Simulation summary

Q: What does GFN1-xTB (tight binding) give for the niobium tungsten molybdenum sulfide NbWMo2S8 (P3m1, trigonal) (uniaxial [1-100] strain of +1.5%)?
A: The DOS near E_F (about ±0.4 eV) is 0.238 states/eV per atom, the strain energy E_s is 1.723 meV/atom and the σ_uniaxial (tensile > 0) is 2.052 GPa.

Task: estimate the DFT-r2SCAN result for the lithium iron nitride Li3FeN2 (Ibam, orthorhombic) (at 4 GPa).
Answer: DOS near E_F (about ±0.4 eV) 0.355 states/eV per atom, DOS spin polarization near E_F 14.19 % and largest local magnetic moment (spin contribution) 1.425 μ_B

Q: What does DFT-PBEsol give for MnRu3 (P4/mmm) (on the lattice of MnNi3)?
A: The DOS near E_F (about ±0.4 eV) is 0.992 states/eV per atom and the largest local magnetic moment (spin contribution) is 0.883 μ_B.

Q: What does PBE+D3(BJ) give for TaW2ReS8 (Pmm2)?
A: The DOS near E_F (about ±0.4 eV) is 0.350 states/eV per atom.